DFT results

Formula & Case & Functional & Remark & Quadrupole coupling C_Q of ¹⁷O [MHz] \\
\hline
underdense amorphous InGaZnO4 of density 5.24 g/cm³ & O atom (bonded to 3 In; 2.48 Å from the defect) at interstitial H (charge +1; as a hydroxyl; nearest metals Zn at 2.4 Å, In at 2.6 Å, Zn at 2.6 Å, Zn at 2.8 Å and In at 2.9 Å) & LAK on r²SCAN geometries & such values missed their lab check; a learned potential made the glass & 4.28 \\